{"formula": "amorphous Ge–Si–Te–Se (18 at.% Ge, 30 at.% Si, 36 at.% Te and 16 at.% Se)", "xc": "r2SCAN+rVV10", "remark": "a learned potential made the glass", "harmonic lattice specific heat C_V at 500 K [kJ/(kg K)]": 0.301, "harmonic lattice specific heat C_V at 600 K [kJ/(kg K)]": 0.304}
{"formula": "amorphous SiN (atomic ratio Si:N = 58:42, 2.467 g/cm3)", "xc": "r2SCAN+rVV10", "remark": "a learned potential made the glass", "harmonic lattice specific heat C_V at 100 K [kJ/(kg K)]": 0.208, "harmonic lattice specific heat C_V at 150 K [kJ/(kg K)]": 0.370, "harmonic lattice specific heat C_V at 200 K [kJ/(kg K)]": 0.510, "harmonic lattice specific heat C_V at 250 K [kJ/(kg K)]": 0.624, "harmonic lattice specific heat C_V at room temperature [kJ/(kg K)]": 0.716, "harmonic lattice specific heat C_V at 400 K [kJ/(kg K)]": 0.845}
{"formula": "amorphous niobium tantalum oxide (Ta/(Nb+Ta) = 0.47)", "xc": "r2SCAN+rVV10", "remark": "a learned potential made the glass; the cells have voids", "harmonic lattice specific heat C_V at 100 K [kJ/(kg K)]": 0.158, "harmonic lattice specific heat C_V at 150 K [kJ/(kg K)]": 0.234, "harmonic lattice specific heat C_V at 200 K [kJ/(kg K)]": 0.292, "harmonic lattice specific heat C_V at 250 K [kJ/(kg K)]": 0.337, "harmonic lattice specific heat C_V at room temperature [kJ/(kg K)]": 0.370, "harmonic lattice specific heat C_V at 400 K [kJ/(kg K)]": 0.414}
{"formula": "amorphous SiYBOx (Si:Y:B = 70:16:14)", "xc": "r2SCAN+rVV10", "remark": "a learned potential made the glass", "harmonic lattice specific heat C_V at 500 K [kJ/(kg K)]": 0.863, "harmonic lattice specific heat C_V at 600 K [kJ/(kg K)]": 0.918}
{"formula": "amorphous W–Ni (76 at.% W and 24 at.% Ni)", "xc": "r2SCAN", "remark": "a learned potential made the glass; some cells are partly ordered", "harmonic lattice specific heat C_V at 100 K [kJ/(kg K)]": 0.110, "harmonic lattice specific heat C_V at 150 K [kJ/(kg K)]": 0.135, "harmonic lattice specific heat C_V at 200 K [kJ/(kg K)]": 0.145, "harmonic lattice specific heat C_V at 250 K [kJ/(kg K)]": 0.151, "harmonic lattice specific heat C_V at room temperature [kJ/(kg K)]": 0.154, "harmonic lattice specific heat C_V at 400 K [kJ/(kg K)]": 0.158}
{"formula": "amorphous Si-Ca-B-Y-O-N (cation ratio Si:Ca:B:Y = 53:23:16:8, N/(N+O) = 0.39)", "xc": "r2SCAN+rVV10", "remark": "a learned potential made the glass", "harmonic lattice specific heat C_V at 100 K [kJ/(kg K)]": 0.248, "harmonic lattice specific heat C_V at 150 K [kJ/(kg K)]": 0.390, "harmonic lattice specific heat C_V at 200 K [kJ/(kg K)]": 0.507, "harmonic lattice specific heat C_V at 250 K [kJ/(kg K)]": 0.605, "harmonic lattice specific heat C_V at room temperature [kJ/(kg K)]": 0.685, "harmonic lattice specific heat C_V at 400 K [kJ/(kg K)]": 0.803}
{"formula": "amorphous WO3-doped TeO2 (20 mol% WO3)", "xc": "r2SCAN+rVV10", "remark": "a learned potential made the glass", "harmonic lattice specific heat C_V at 500 K [kJ/(kg K)]": 0.410, "harmonic lattice specific heat C_V at 600 K [kJ/(kg K)]": 0.423}
{"formula": "amorphous Si–Te (46 at.% Si and 54 at.% Te)", "xc": "r2SCAN+rVV10", "remark": "a learned potential made the glass", "harmonic lattice specific heat C_V at 500 K [kJ/(kg K)]": 0.293, "harmonic lattice specific heat C_V at 600 K [kJ/(kg K)]": 0.296}
{"formula": "amorphous Si75P11Mg8K6 oxide", "xc": "r2SCAN+rVV10", "remark": "a learned potential made the glass", "harmonic lattice specific heat C_V at 500 K [kJ/(kg K)]": 0.963, "harmonic lattice specific heat C_V at 600 K [kJ/(kg K)]": 1.03}
{"formula": "amorphous Si82B18 oxynitride with 82% N", "xc": "r2SCAN+rVV10", "remark": "a learned potential made the glass", "harmonic lattice specific heat C_V at 100 K [kJ/(kg K)]": 0.163, "harmonic lattice specific heat C_V at 150 K [kJ/(kg K)]": 0.315, "harmonic lattice specific heat C_V at 200 K [kJ/(kg K)]": 0.460, "harmonic lattice specific heat C_V at 250 K [kJ/(kg K)]": 0.590, "harmonic lattice specific heat C_V at room temperature [kJ/(kg K)]": 0.703, "harmonic lattice specific heat C_V at 400 K [kJ/(kg K)]": 0.876}
{"formula": "amorphous AlTaOx (Al:Ta = 73:27)", "xc": "r2SCAN+rVV10", "remark": "a learned potential made the glass", "harmonic lattice specific heat C_V at 500 K [kJ/(kg K)]": 0.604, "harmonic lattice specific heat C_V at 600 K [kJ/(kg K)]": 0.634}
{"formula": "amorphous Co–Ti–Zr–Hf (61 at.% Co, 18 at.% Ti, 11 at.% Zr and 10 at.% Hf)", "xc": "r2SCAN", "remark": "a learned potential made the glass", "harmonic lattice specific heat C_V at 100 K [kJ/(kg K)]": 0.213, "harmonic lattice specific heat C_V at 150 K [kJ/(kg K)]": 0.272, "harmonic lattice specific heat C_V at 200 K [kJ/(kg K)]": 0.300, "harmonic lattice specific heat C_V at 250 K [kJ/(kg K)]": 0.314, "harmonic lattice specific heat C_V at room temperature [kJ/(kg K)]": 0.323, "harmonic lattice specific heat C_V at 400 K [kJ/(kg K)]": 0.332}
{"formula": "amorphous Ag10Se90", "xc": "r2SCAN+rVV10", "remark": "a learned potential made the glass", "harmonic lattice specific heat C_V at 500 K [kJ/(kg K)]": 0.300, "harmonic lattice specific heat C_V at 600 K [kJ/(kg K)]": 0.302}
{"formula": "amorphous AlMgZrOx (Al:Mg:Zr = 63:21:16)", "xc": "r2SCAN+rVV10", "remark": "a learned potential made the glass", "harmonic lattice specific heat C_V at 100 K [kJ/(kg K)]": 0.213, "harmonic lattice specific heat C_V at 150 K [kJ/(kg K)]": 0.370, "harmonic lattice specific heat C_V at 200 K [kJ/(kg K)]": 0.505, "harmonic lattice specific heat C_V at 250 K [kJ/(kg K)]": 0.614, "harmonic lattice specific heat C_V at room temperature [kJ/(kg K)]": 0.697, "harmonic lattice specific heat C_V at 400 K [kJ/(kg K)]": 0.809}
{"formula": "amorphous SiZrZnOx (Si:Zr:Zn = 66:23:11)", "xc": "r2SCAN+rVV10", "remark": "a learned potential made the glass", "harmonic lattice specific heat C_V at 100 K [kJ/(kg K)]": 0.236, "harmonic lattice specific heat C_V at 150 K [kJ/(kg K)]": 0.359, "harmonic lattice specific heat C_V at 200 K [kJ/(kg K)]": 0.458, "harmonic lattice specific heat C_V at 250 K [kJ/(kg K)]": 0.539, "harmonic lattice specific heat C_V at room temperature [kJ/(kg K)]": 0.604, "harmonic lattice specific heat C_V at 400 K [kJ/(kg K)]": 0.701}
{"formula": "amorphous Nb36Ti36Ta28 oxide", "xc": "r2SCAN+rVV10", "remark": "a learned potential made the glass", "harmonic lattice specific heat C_V at 500 K [kJ/(kg K)]": 0.524, "harmonic lattice specific heat C_V at 600 K [kJ/(kg K)]": 0.544}
{"formula": "amorphous Zr-Hf-Ba-O-N (cation ratio Zr:Hf:Ba = 54:38:8, N/(N+O) = 0.25)", "xc": "r2SCAN+rVV10", "remark": "a learned potential made the glass", "harmonic lattice specific heat C_V at 100 K [kJ/(kg K)]": 0.141, "harmonic lattice specific heat C_V at 150 K [kJ/(kg K)]": 0.211, "harmonic lattice specific heat C_V at 200 K [kJ/(kg K)]": 0.265, "harmonic lattice specific heat C_V at 250 K [kJ/(kg K)]": 0.305, "harmonic lattice specific heat C_V at room temperature [kJ/(kg K)]": 0.335, "harmonic lattice specific heat C_V at 400 K [kJ/(kg K)]": 0.371}
{"formula": "amorphous InGaHfOx (In:Ga:Hf = 64:23:13)", "xc": "r2SCAN+rVV10", "remark": "a learned potential made the glass", "harmonic lattice specific heat C_V at 500 K [kJ/(kg K)]": 0.420, "harmonic lattice specific heat C_V at 600 K [kJ/(kg K)]": 0.433}
{"formula": "amorphous Ta84Si16 oxide", "xc": "r2SCAN+rVV10", "remark": "a learned potential made the glass", "harmonic lattice specific heat C_V at 100 K [kJ/(kg K)]": 0.136, "harmonic lattice specific heat C_V at 150 K [kJ/(kg K)]": 0.199, "harmonic lattice specific heat C_V at 200 K [kJ/(kg K)]": 0.248, "harmonic lattice specific heat C_V at 250 K [kJ/(kg K)]": 0.285, "harmonic lattice specific heat C_V at room temperature [kJ/(kg K)]": 0.314, "harmonic lattice specific heat C_V at 400 K [kJ/(kg K)]": 0.354}
{"formula": "amorphous Ge–As–Te–Se (28 at.% Ge, 31 at.% As, 16 at.% Te and 25 at.% Se)", "xc": "r2SCAN+rVV10", "remark": "a learned potential made the glass", "harmonic lattice specific heat C_V at 100 K [kJ/(kg K)]": 0.207, "harmonic lattice specific heat C_V at 150 K [kJ/(kg K)]": 0.247, "harmonic lattice specific heat C_V at 200 K [kJ/(kg K)]": 0.267, "harmonic lattice specific heat C_V at 250 K [kJ/(kg K)]": 0.277, "harmonic lattice specific heat C_V at room temperature [kJ/(kg K)]": 0.283, "harmonic lattice specific heat C_V at 400 K [kJ/(kg K)]": 0.289}
{"formula": "amorphous Si0.548N0.452:H (38 at.% H, 1.779 g/cm3)", "xc": "r2SCAN+rVV10", "remark": "a learned potential made the glass", "harmonic lattice specific heat C_V at 100 K [kJ/(kg K)]": 0.271, "harmonic lattice specific heat C_V at 150 K [kJ/(kg K)]": 0.436, "harmonic lattice specific heat C_V at 200 K [kJ/(kg K)]": 0.594, "harmonic lattice specific heat C_V at 250 K [kJ/(kg K)]": 0.742, "harmonic lattice specific heat C_V at room temperature [kJ/(kg K)]": 0.873, "harmonic lattice specific heat C_V at 400 K [kJ/(kg K)]": 1.08}
{"formula": "amorphous aluminum lanthanum oxide (La/(Al+La) = 0.35)", "xc": "r2SCAN+rVV10", "remark": "a learned potential made the glass", "harmonic lattice specific heat C_V at 500 K [kJ/(kg K)]": 0.600, "harmonic lattice specific heat C_V at 600 K [kJ/(kg K)]": 0.625}
{"formula": "amorphous GeSiS (atomic ratio Ge:Si:S = 50:20:30)", "xc": "r2SCAN+rVV10", "remark": "a learned potential made the glass", "harmonic lattice specific heat C_V at 500 K [kJ/(kg K)]": 0.462, "harmonic lattice specific heat C_V at 600 K [kJ/(kg K)]": 0.468}
{"formula": "amorphous Mo–W–Ti–B (34 at.% Mo, 16 at.% W, 10 at.% Ti and 40 at.% B)", "xc": "r2SCAN", "remark": "a learned potential made the glass", "harmonic lattice specific heat C_V at 500 K [kJ/(kg K)]": 0.318, "harmonic lattice specific heat C_V at 600 K [kJ/(kg K)]": 0.327}
{"formula": "amorphous GaSnZnAlOx (Ga:Sn:Zn:Al = 43:42:9:6)", "xc": "r2SCAN+rVV10", "remark": "a learned potential made the glass", "harmonic lattice specific heat C_V at 100 K [kJ/(kg K)]": 0.178, "harmonic lattice specific heat C_V at 150 K [kJ/(kg K)]": 0.268, "harmonic lattice specific heat C_V at 200 K [kJ/(kg K)]": 0.339, "harmonic lattice specific heat C_V at 250 K [kJ/(kg K)]": 0.393, "harmonic lattice specific heat C_V at room temperature [kJ/(kg K)]": 0.434, "harmonic lattice specific heat C_V at 400 K [kJ/(kg K)]": 0.486}
{"formula": "amorphous Si0.603C0.397:H (32 at.% H, 2.045 g/cm3)", "xc": "r2SCAN+rVV10", "remark": "a learned potential made the glass; the alloy has partly unmixed", "harmonic lattice specific heat C_V at 100 K [kJ/(kg K)]": 0.237, "harmonic lattice specific heat C_V at 150 K [kJ/(kg K)]": 0.419, "harmonic lattice specific heat C_V at 200 K [kJ/(kg K)]": 0.590, "harmonic lattice specific heat C_V at 250 K [kJ/(kg K)]": 0.741, "harmonic lattice specific heat C_V at room temperature [kJ/(kg K)]": 0.868, "harmonic lattice specific heat C_V at 400 K [kJ/(kg K)]": 1.06}
{"formula": "amorphous SiPOx (Si:P = 87:13)", "xc": "r2SCAN+rVV10", "remark": "a learned potential made the glass; the cells have voids", "harmonic lattice specific heat C_V at 500 K [kJ/(kg K)]": 0.966, "harmonic lattice specific heat C_V at 600 K [kJ/(kg K)]": 1.03}
{"formula": "amorphous GeNbSiOx (Ge:Nb:Si = 44:32:24)", "xc": "r2SCAN+rVV10", "remark": "a learned potential made the glass; the cells have voids", "harmonic lattice specific heat C_V at 100 K [kJ/(kg K)]": 0.219, "harmonic lattice specific heat C_V at 150 K [kJ/(kg K)]": 0.323, "harmonic lattice specific heat C_V at 200 K [kJ/(kg K)]": 0.406, "harmonic lattice specific heat C_V at 250 K [kJ/(kg K)]": 0.472, "harmonic lattice specific heat C_V at room temperature [kJ/(kg K)]": 0.524, "harmonic lattice specific heat C_V at 400 K [kJ/(kg K)]": 0.599}
{"formula": "amorphous C:H (6 at.% H, 3.468 g/cm3)", "xc": "r2SCAN+rVV10", "remark": "a learned potential made the glass; the glass is under strong stress", "harmonic lattice specific heat C_V at 100 K [kJ/(kg K)]": 0.0318, "harmonic lattice specific heat C_V at 150 K [kJ/(kg K)]": 0.110, "harmonic lattice specific heat C_V at 200 K [kJ/(kg K)]": 0.234, "harmonic lattice specific heat C_V at 250 K [kJ/(kg K)]": 0.388, "harmonic lattice specific heat C_V at room temperature [kJ/(kg K)]": 0.555, "harmonic lattice specific heat C_V at 400 K [kJ/(kg K)]": 0.881}
{"formula": "amorphous TaTiBiOx (Ta:Ti:Bi = 50:32:18)", "xc": "r2SCAN+rVV10", "remark": "a learned potential made the glass", "harmonic lattice specific heat C_V at 500 K [kJ/(kg K)]": 0.392, "harmonic lattice specific heat C_V at 600 K [kJ/(kg K)]": 0.406}
{"formula": "amorphous TaSiOx (Ta:Si = 93:7)", "xc": "r2SCAN+rVV10", "remark": "a learned potential made the glass", "harmonic lattice specific heat C_V at 500 K [kJ/(kg K)]": 0.359, "harmonic lattice specific heat C_V at 600 K [kJ/(kg K)]": 0.373}
{"formula": "amorphous TiNbScZrOx (Ti:Nb:Sc:Zr = 45:40:10:5)", "xc": "r2SCAN+rVV10", "remark": "a learned potential made the glass", "harmonic lattice specific heat C_V at 100 K [kJ/(kg K)]": 0.216, "harmonic lattice specific heat C_V at 150 K [kJ/(kg K)]": 0.340, "harmonic lattice specific heat C_V at 200 K [kJ/(kg K)]": 0.438, "harmonic lattice specific heat C_V at 250 K [kJ/(kg K)]": 0.511, "harmonic lattice specific heat C_V at room temperature [kJ/(kg K)]": 0.565, "harmonic lattice specific heat C_V at 400 K [kJ/(kg K)]": 0.636}